| Compound | Symmetry | System | Functional | Remark | Hall carrier concentration nH at 295 K (from the magnitude of the mean RH) [×10²² cm⁻³] | Hall mobility per nm of mean free path at 295 K [cm² V⁻¹ s⁻¹] |
|---|---|---|---|---|---|---|
| YAg | Pm-3m | r2SCAN structure | r²SCAN + Boltzmann transport with a constant mean free path | this method missed its lab check | 5.39 | 0.925 |
| iridium germanide (Ir3Ge7) | Im-3m, cubic | r2SCAN-optimized geometry | r²SCAN + Boltzmann transport with a constant mean free path | this method missed its lab check | 0.0478 | 9.58 |
| T2-phase Ta5GeB2 | - | r2SCAN-optimized geometry | LAK + Boltzmann transport with a constant mean free path | the same calculation in r2SCAN missed its lab check | 1.38 | 2.36 |
| yttrium rhodium germanide (YRh2Ge2) | I4/mmm, tetragonal | r2SCAN-optimized geometry | r²SCAN + spin-orbit coupling + Boltzmann transport with a constant mean free path | the same calculation in r2SCAN missed its lab check | 2.56 | 1.49 |
| dhcp lanthanum | - | r2SCAN-optimized geometry | HSE06 + Boltzmann transport with a constant mean free path | the same calculation in r2SCAN missed its lab check; the structure isn't fully relaxed; the lattice has imaginary phonons at 295 K in one or more functionals | 4.02 | 1.22 |
| Y-Ru-Sn compound YRu4Sn6 | I-42m, tetragonal | r2SCAN-optimized geometry | r²SCAN + spin-orbit coupling + Boltzmann transport with a constant mean free path | the same calculation in r2SCAN missed its lab check | 0.987 | 1.58 |
| Al-Ni-Sc compound Al2NiSc | Cmcm, orthorhombic | r²SCAN geometry, a < c < b setting | LAK + Boltzmann transport with a constant mean free path | the same calculation in r2SCAN missed its lab check; so anisotropic that a polycrystal's value can lie far from the mean | 2.81 | 1.40 |
| lanthanum copper germanide (LaCu2Ge2) | I4/mmm, tetragonal | r2SCAN-optimized geometry | HSE06 + Boltzmann transport with a constant mean free path | the same calculation in r2SCAN missed its lab check | 1.73 | 2.30 |
| nickel digermanide | Cmce, orthorhombic | DFT structure at the r2SCAN level, a axis longest and c shortest | r²SCAN + spin-orbit coupling + Boltzmann transport with a constant mean free path | the same calculation in r2SCAN missed its lab check | 13.3 | 0.374 |
| Lu-Ni-Sn compound Lu2NiSn6 | Cmmm, orthorhombic | r²SCAN geometry, a < c < b setting | r²SCAN + Boltzmann transport with a constant mean free path | this method missed its lab check; so anisotropic that a polycrystal's value can lie far from the mean | 1.65 | 2.02 |
| yttrium copper silicide (Y3Cu4Si4) | Immm, orthorhombic | r2SCAN-optimized geometry with lattice parameters a < b < c | LAK + Boltzmann transport with a constant mean free path | the same calculation in r2SCAN missed its lab check; so anisotropic that a polycrystal's value can lie far from the mean | 0.789 | 2.61 |
| KAu4In6 | P-6m2 | r2SCAN structure | PBEsol + Boltzmann transport with a constant mean free path | the same calculation in r2SCAN missed its lab check | 1.62 | 2.17 |
| tantalum cobalt boride (TaCoB2) | Pnma, orthorhombic | crystal structure from r2SCAN, cell edges b, a, c in order of increasing length | PBEsol + Boltzmann transport with a constant mean free path | the same calculation in r2SCAN missed its lab check | 2.06 | 1.12 |
| Pd3B | Pnma | r2SCAN structure, axes c < a < b | HSE06 + Boltzmann transport with a constant mean free path | the same calculation in r2SCAN missed its lab check | 5.25 | 0.909 |
| Y3GaC | Pm-3m | r2SCAN structure | PBEsol + Boltzmann transport with a constant mean free path | the same calculation in r2SCAN missed its lab check; its Fermi surface is small, so slight doping could change this greatly | 0.0727 | 3.42 |
| CsCl-type AuZn | - | r2SCAN-optimized geometry | r²SCAN + spin-orbit coupling + Boltzmann transport with a constant mean free path | the same calculation in r2SCAN missed its lab check; the lattice has imaginary phonons at 295 K in one or more functionals | 15.9 | 0.469 |